Computed values

Crystal, Space group, Theory, Hill shear modulus [GPa], Isotropic Young's modulus in the Voigt–Reuss–Hill (VRH) scheme [GPa], Elastic stiffness c11 [GPa], Elastic stiffness c12 [GPa], Elastic stiffness c13 [GPa], Elastic stiffness c33 [GPa]
tetragonal Ta2VC3, I4/mmm, PET-OMat-S (machine-learned potential), 186.4, 464.3, 563.6, 223.3, 152.0, 556.3